First-principles data

The band of the Si-O stretch of OH bonded to Si (mixed with the motion of the slab's own bonds; the lower in wavenumber of 2 such; 4 modes per cell) at the reacting site before the step O-H* + SiMe2(NMe2)2 → O-SiMe(NMe2)2* + CH4 on SiO2 (amorphous, surface OH: 4.1 nm⁻²) (in-plane cell area of 1.5 nm²) was studied in r2SCAN+rVV10 (remark: such values missed their lab check in r2SCAN+rVV10; one small patch, and a learned potential made the glass), where its ω_harm (intensity-weighted mean) equals 964 1/cm and its harmonic frequency ω of the deuterated analog (D for H) equals 918 1/cm.